First-principles data

* a-HfO₂ with an areal fluorine density of 6.7×10¹⁴ cm⁻², reaction Hf* + 4 F* + 3 Si(CH3)3(OCH3)(g) → Hf vacancy + HfF(OCH3)3(g) + 3 SiF(CH3)3(g) at a top Hf atom (originally bonded to 5 F and 1 O), simulation cell with a 1.19 nm² cross-section parallel to the surface: ωB97M-V//r²SCAN+rVV10 (remark: r2SCAN+rVV10 missed its lab check on which materials etch; one patch of a glass that a learned potential made; the surface is metastable, as it has a lower form) total reaction energy per atom removed 4.18 eV
* reaction CH₃C(CH₂)C(CH₃)CHO* + O* → CH₃C(CH)C(CH₃)CHO* + OH* on the Ru(10-15) surface: r²SCAN+rVV10//rev-vdW-DF2 (remark: not checked against measurements) Δ_rE for separately adsorbed species 0.60 eV
* initially bare TiN(100), then modified (N replaced by 3 F: 1.4 per nm²), recoil ejection of F from the surface, topmost F, bonded to 1 surface Ti atom, initial velocity along the outward normal, 0.71 nm² supercell, T = 0 K: r²SCAN+rVV10 on r²SCAN geometries (remark: not checked against measurements) energy required to fully detach neutral F without re-optimisation of any atomic positions 6.16 eV
* the reaction Ir(EtCp)(cod)* → Ir(cyclo[CCH2CH2CHCHCH2CH2CH])(EtCp)* + H* on Ir(111) precovered with 3.7 NH per nm², 1.61 nm² cell, cod: 1,5-cyclooctadiene: rev-vdW-DF2 (remark: this method missed its lab check on clean surfaces' barriers; the search may have missed a lower arrangement of the layer; any barrier to entering the layer is left out) apparent activation barrier, referenced to the gas-phase reactant -0.47 eV
* 4H-SiC in P6₃mc, B_Si-B_Si, most stable geometry for each charge state: HSE06 (remark: not checked against measurements) minimum principal component of the elastic dipole tensor for q = 0 (positive = expansive) -20.3 eV, intermediate eigenvalue of the elastic dipole tensor in charge state 0 (positive for lattice expansion) -16.1 eV, highest principal component of the elastic dipole tensor, P_max (charge state 0, positive for expansion of the host) -5.9 eV
* gas-phase EI fragmentation SiH₂(OSiH₃) + e⁻ → [SiH₃O]⁺ (rearrangement ion) + SiH₂ + 2e⁻: CCSD(T)//ωB97X-D3(BJ) (remark: not checked against measurements) thermodynamic threshold (T = 0 K) 10.65 eV
* the aqueous conversion of [In(N2H5)(OH)(H2O)4]³⁺ (octahedral, singlet, ligand bound by 1 amine N, protonated at amine N) to [In(N2H4)(H2O)5]³⁺ (octahedral, singlet, ligand bound by 1 amine N), balanced by liquid water; ligand, in any protonation state: hydrazine: LC-ωPBE-D3(BJ)/SMD//B3LYP-D4 with no outer waters (remark: not checked against measurements) standard Gibbs energy change at 25 °C -8.5 kJ/mol
* gas-phase H-loss channel [CHCl₂Br]⁺ → [CCl₂Br]⁺ + H: ωB97M-V//ωB97X-D3(BJ) (remark: not checked against measurements) 0 K dissociation energy 1.34 eV
* a-Si₃N₄ with coverages of 4.3 nm⁻² for F and 4.3 nm⁻² for NH, etch step (*N)3SiF + CHF3(g) → (*N)2SiF2 + *N(CHF2) (CHF3 breaking the Si-N back bond), cleavage of the 1.73 Å bond of the Si initially coordinated by F at 1.58 Å and N at 1.73, 1.77 and 1.80 Å, cell area 1.16 nm²: transition-state theory on rev-vdW-DF2//r²SCAN+rVV10 (remark: r2SCAN+rVV10 missed its lab check on barriers; a lower path may exist; its edge-sharing tetrahedra may be unusually reactive; one patch of a glass that a learned potential made; one site of one small amorphous model; the surface is metastable, as it has a lower form) log10 of the forward rate per vacant site (s⁻¹) from the gas at a reactant partial pressure of 1 Torr and 25 °C -43.0, log10 of the forward rate per vacant site (s⁻¹) from the gas at a reactant partial pressure of 1 Torr and 250 °C -23.7, log10 of the forward rate per vacant site (s⁻¹) from the gas at a reactant partial pressure of 1 Torr and 600 °C -13.1, log10(k/s⁻¹) for barrier crossing from the adsorbed state at 25 °C -36.7, log10(k/s⁻¹) for barrier crossing from the adsorbed state at 250 °C -15.8, log10(k/s⁻¹) for barrier crossing from the adsorbed state at 600 °C -4.7
* O(2×1)/Mo(110) with threefold-hollow adsorption at θ_O = 0.5, surface Mo atom (bonded to O and 10 Mo, and to O of the adsorbate; 1.1 Å below the adsorbate-free surface's top heavy atom) beside intact adsorbed tBuCOOH, surface concentration Γ = 0.89 nm⁻²: r²SCAN+rVV10 r(Mo-O) 2.11 Å, shortest Mo-Mo bond distance 2.60 Å, length of the longest molybdenum–molybdenum bond 3.20 Å, bond length between surface Mo and adsorbate O 2.22 Å
* gas-phase dissociative ionization e⁻ + SiMe2I → SiMeI⁺ + CH3 + 2 e⁻: r²SCAN-D4//ωB97X-D3(BJ) (remark: not checked against measurements) thermodynamic threshold (T = 0 K) 10.51 eV
* low-density a-SiO₂, reaction Si-O + H2O → Si-OH + H-O of one molecule with one Si-O bond, at one 1.63 Å bond picked for a low transition state and for a low product, with the attacked Si bonded to 4 O, and the leaving O to 2 Si at an angle of 160° to the bond, in the product: r²SCAN+rVV10 (remark: the glass is a bond-switching model) d(Si–O) between the attacked and leaving atoms 3.29 Å, d(Si–O) between the attacked atom and the O from the molecule 1.62 Å, distance between the attacking molecule's oxygen and the transferring hydrogen 1.72 Å, O(leaving)–H(transferred) distance 0.98 Å
* amorphous multicomponent oxide with In, Ga and Zn cations in a mole ratio of 1:1:2, O atom (bonded to 2 In and 2 Zn at 2.01 to 2.37 Å), quenched sample no. 2, free of defects: r2SCAN (remark: such values missed their lab check; a learned potential made the glass) C_Q(¹⁷O) -2.80 MHz, quadrupole asymmetry parameter η 0.58
* InGaZnO₄ in a low-density amorphous state at 5.53 g/cm³, O atom (bonded to 3 In and 1 Zn; 3.53 Å from the defect) at an O vacancy holding two H (charge 0; as two H on metals; the missing O was bonded to 4 In; nearest metals In at 2.1 Å, In at 2.3 Å, In at 2.3 Å, In at 2.5 Å and Zn at 3.5 Å): r2SCAN (remark: not checked against measurements; a learned potential made the glass; the structure isn't a minimum in HSE06; with the core hole its sign may differ) O 1s binding energy shift in the initial-state approximation, relative to the O mean in the pristine film 0.29 eV, initial-state oxygen 1s core-electron binding energy minus that of the same atom without the defect -0.01 eV
* alpha-Al₂O₃ in R-3c, Ga_Al, most stable geometry for each charge state: DD-r²SCAN (remark: not checked against measurements) charge-state transition level (1+/0) referenced to the VBM 1.09 eV, pressure coefficient of the (+1/0) charge transition level with respect to the valence band edge -12 meV/GPa, ∂(E_CBM − ε(+1/0))/∂P 62 meV/GPa
* S in place of one Al atom 2.2 Å below the Al/Ir-terminated IrAl(110) surface: RPBE on rescaled rev-vdW-DF2 geometries (remark: the same calculation in rev-vdW-DF2 missed its lab check on pure metals) substitution energy of S for Al (S referenced to gas-phase H₂S minus H₂, Al to solid Al) 3.89 eV, impurity segregation energy, E(this site) − E(same site type 4.4 Å deep) -0.76 eV
* gaseous BMe(NMe3), name: methyl(trimethylamine)boron: PBE0-D3(BJ)//ωB97X-D3(BJ) (remark: not checked against measurements) vertical IP 5.59 eV, adiabatic ionisation potential (AIP) 5.03 eV
* SiH₂ adsorbed on the clean Rh(111) surface, molecular adsorbate, areal density 1.01 nm⁻²: vdW-DF2 (remark: the same calculation in r2SCAN+rVV10 missed its lab check; partly dissociated, with a bond stretched by over 18%; at best metastable, as a reacted form is lower in r2SCAN+rVV10) E_ad (negative values indicate attraction to the surface) -3.11 eV
* aqueous SiH(SiH₃)₂–Cl + F⁻ reaction (Si–Cl scission, cluster model of Si after halogen etching), extra explicit waters: 3, etchant: 1 M, mechanism: associative, path: alternative to the lowest found: r²SCAN-D4/SMD//B3LYP-D4 (remark: this method missed its lab check; rough, as a constrained structure stands in for a saddle) overall free-energy barrier ΔG‡ (25 °C, largest climb from the reactants or any earlier minimum) 32.6 kJ/mol
* Ga₂O₃ in the amorphous phase, Ga atom (with a share of the trapped electrons; neighbours O at 1.91, 1.93 and 2.10 Å; nearest metal Ga at 2.48 Å; 3.69 Å from the defect) at interstitial H (charge -1; as a hydroxyl; nearest metals Ga at 2.4 Å, Ga at 2.7 Å, Ga at 3.6 Å, Ga at 3.7 Å and Ga at 3.7 Å): LAK ΔSCF on r²SCAN geometries (remark: not checked against measurements; a learned potential made the glass; metals trap two of the electrons, and in HSE06 such forms are almost never as stable as charge +1; without the cell's charged background, about 0.2 eV higher per unit of positive charge) Ga 2p BE shift vs. mean Ga BE of the defect-free film -0.62 eV
* bilayer of α-In2Se3 (fourfold side down) on α-In2Se3 (fourfold side up) midway between AcBbA BcCaB and AcBbA CaAbC stacking, site order bottom to top, uppercase = anion, symmetric double-gate doping, T_el = 300 K, fixed ions: rev-vdW-DF2 with spin-orbit coupling (remark: not checked against measurements) electronic free energy relative to AcBbA BcCaB stacking with 3×10¹³ electrons per cm² 20.14 meV per unit cell
* TS(Nb(CH₃O)₅ + H → Nb(CH₃O)₄(HCHO) + H₂, gas-phase abstraction), on the S = 1/2 spin surface: ωB97X-D3(BJ) length of the breaking C–H bond 1.30 Å, Mayer bond order (MBO) of the C–H bond being broken 0.56, H···H distance (forming bond) 1.00 Å, Mayer bond order of the forming H-H bond 0.42
* ML GeSe (structure type: SnS), biaxially strained by -1%, homogeneous polarization reversal with the lattice clamped: r2SCAN (remark: not checked against measurements; the gap closes away from the polar form, so it's sensitive to the k-mesh) switching energy barrier 475.33 meV per 4-atom cell
* HfZrO4 in Pc, Mg on Hf's site next to interstitial H, an ordered alloy, in its lowest form at each charge: DD-r²SCAN (remark: not checked against measurements) relaxation volume at charge -1, Fermi level at the top of the valence band 1.8 Å^3, V_rel (q = -1, E_F = CBM) -0.3 Å^3, dE_f/dε_∥ ((001) biaxial strain, tension positive, charge state -1, E_F = E_VBM) -4 meV/%, strain derivative of the defect formation energy under uniaxial tension along [100], charge state -1, Fermi level at the VBM 16 meV/%